First-principles data

| Formula | Space group | Case | experiment | Method | Remark | Result |
|---|---|---|---|---|---|---|
| Ru3Cu4Al3 | #6 | Pd_Cu center (next to 2 Al, 5 Cu and 5 Ru), 25% Pd doping | - | MS2 | - | density of states within about 0.4 eV of the Fermi level 0.607 states/eV per atom |
| Ba3B6Sn2O16 | #2 | - | - | PBEsol | doubtful | hole mass (harmonic mean over directions) 4.831 m_e |
| niobium(IV) carbide | #194 | (10-10) slab, 5.4 Å thick film | - | PBE | - | density of states within about 0.2 eV of the Fermi level 0.444 states/eV per atom |
| In | Im-3m | (110) surface, 13.4 Å film | In (phase not stated): work function = 4.12 eV (polycrystal or average over low-index faces) | PBE | - | work function 3.83 eV |
| ordered Si0.25Ge1.75Mo | #6 | - | - | PBE | - | density of states within about 0.4 eV of the Fermi level 0.139 states/eV per atom |
| tellurium(IV) oxide | #96 | (0 0 1) slab, 9.3 Å thick film | - | PBEsol | - | surface energy 0.63 J/m² |
| NbCr2Ga | #40 | - | - | PBEsol | - | density of states within about 0.4 eV of the Fermi level 0.878 states/eV per atom |
| MoNi | #123 | (1 1 0) slab, 7.4 Å thick film | - | PBEsol | - | work function 4.40 eV |
| Cs6ZnSe4 | P63mc | - | - | PET-OMat-S (machine-learned potential) | - | volume 42.5 Å³ per atom |
| Zn3PbSn2As2P4 | I212121 | - | - | PBE | - | mean distance from As to its 4 nearest neighbours 2.586 Å |
| Bi4PO4Cl | #12 | - | - | PBE | - | hole mass (harmonic mean over directions) 0.573 m_e; shear modulus (Hill average) 32.35 GPa; Young's modulus (Hill average) 78.81 GPa |
| ordered Ge0.4Si0.6 | #12 | (0 0 1) slab, 16.0 Å slab, dangling bonds saturated with H | - | PBE0@PBE | - | electron affinity 3.18 eV |
| NaCu7O4 | C2/m | neutral O vacancy (4-fold site), 24-atom cell | - | HSE03 | - | calculated widest gap near the Fermi level 1.830 eV; calculated gap between filled and empty levels 1.830 eV |
| ordered HfSn0.5Si0.5O4 | #119 | Ge_Si center, 1 in every 4 substituted | - | HSE06 | - | calculated widest gap near the Fermi level 5.134 eV; calculated gap between filled and empty levels 5.134 eV |
| NbMoS3Se | #156 | Cl_S center (site 2 of 6), 5.56% Cl doping | - | optB88-vdW | - | density of states within about 0.4 eV of the Fermi level 0.478 states/eV per atom |
| In2AsBi | #99 | 2D form, 2-layer | - | rev-vdW-DF2 | - | density of states within about 0.2 eV of the Fermi level 0.258 states/eV per atom |
| ordered Mg0.25Cd0.5Zn0.25S | #156 | - | - | PBEsol | - | elastic constant C13 45.44 GPa; elastic constant C33 106.9 GPa; elastic constant C44 16.41 GPa; Poisson's ratio (Hill average) 0.361; longitudinal speed of sound in a polycrystal 4.698 km/s; transverse speed of sound in a polycrystal 2.193 km/s |
| AuCuSn2 | P-3m1 | - | - | PBE | - | elastic constant C13 52.11 GPa; elastic constant C33 143.5 GPa; elastic constant C44 35.10 GPa |
| MgZnGe2O6 | R3 | Li substituting for Mg, 1 in 4 | - | PBE | - | lattice constant a 5.020 Å; lattice constant c 14.01 Å; mean distance from the doped site to its 6 nearest neighbours 2.178 Å; change in volume per atom -0.256 % |
| ZrNb2Mn8Al | #156 | - | - | SevenNet-0 (machine-learned potential) | - | volume 13.3 Å³ per atom |
| HfCuGe | #139 | - | - | PBEsol | - | density of states within about 0.2 eV of the Fermi level 0.275 states/eV per atom |
| ordered GaTe0.5Se0.25S0.25 | - | 2D form | - | r2SCAN | doubtful | electron affinity 3.93 eV |
| KCaCO3F | #187 | (11-20) slab, 5.1 Å thick film | - | PBEsol | - | ionization potential 5.71 eV |
| AuInSe2 | #160 | - | - | PBE+D3(BJ) | - | volume 27.7 Å³ per atom |